First-principles data

Sr2NbVO6 (I4/m)
functional: r²SCAN+U
shortest Nb–O bond length: 1.98 Å
shortest V–O bond length: 1.98 Å
shortest Sr–O bond length: 2.63 Å

BaAu12 (I4/mmm)
functional: r2SCAN meta-GGA
mean ε2 over 800–2500 nm (interband only, no Drude term): 45

MgIrSb (F-43m)
functional: r2SCAN meta-GGA
reflectance dip wavelength: 610 nm
reflectance at the dip minimum: 44 %

Nb10Si3B3 (Fmm2)
functional: r2SCAN meta-GGA
elastic constant C11: 421 GPa
elastic constant C12: 123 GPa
elastic constant C13: 131 GPa
elastic constant C22: 397 GPa
elastic constant C23: 132 GPa
elastic constant C33: 411 GPa

Er5Ni3Al3Ge4 (Pmmn)
functional: r2SCAN meta-GGA
lightness in the CIE L*a*b* color space: 76
colour parameter a*: 3
b* value: 2
chroma (C*ab): 3

Mg14ZnNiO16 (Pmmm)
functional: r²SCAN+U
Bader partial charge averaged over Mg sites: 1.74 e
Bader partial charge averaged over Zn sites: 1.30 e
Bader partial charge averaged over Ni sites: 1.24 e
Bader partial charge averaged over O sites: -1.69 e

Cs2HgI2F2 (I4/mmm)
functional: r²SCAN+rVV10
computed band gap: 2.32 eV

NiIrSi2 (Pmm2)
functional: r2SCAN meta-GGA
ΔHf: -0.50 eV/atom

Ag9Al2Sn (P4/mmm)
functional: r2SCAN meta-GGA
lightness in the CIE L*a*b* color space: 91
colour parameter a*: -1
b* value: 14
chroma (C*ab): 14

YCo3ZnB (P6/mmm)
functional: r2SCAN meta-GGA
hyperbolic bandwidth: 0.00 eV
mean ε2 over 800–2500 nm (interband only, no Drude term): 39

CoIr2 (Immm)
functional: r2SCAN meta-GGA
ε′(633 nm): -11
absorptive part ε2 of the complex permittivity for 633 nm light: 41

Li2RuF6 (P4_2/mnm)
functional: r2SCAN meta-GGA
shear elastic modulus: 31.0 GPa
modulus of elasticity in tension: 78.6 GPa
Poisson's ratio (μ): 0.27
density: 3.93 g/cm3
hydrostatic bulk modulus: 56.4 GPa
A^U: 0.56